formula; case; functional; remark; net Bader charge of the cobalt atom in the ground state [e]; Co Bader charge (core-hole state, incl. hole charge) [e]; Co atomic spin moment (ground state) [μ_B]; Co local magnetic moment (spin part, with core hole) [μ_B]
Co(0001) (clean surface); "surface Co atom (bonded to 9 Co, and to O of the adsorbate; 0.1 Å above the adsorbate-free surface's top heavy atom; one of 4 alike) beside intact adsorbed MoO2Cl2, coverage 1.19 per nm²"; r²SCAN on r²SCAN+rVV10 geometries; "partly dissociated, with a bond stretched by over 18%; at best metastable, as a reacted form is lower"; 0.16; 0.03; 1.87; 0.52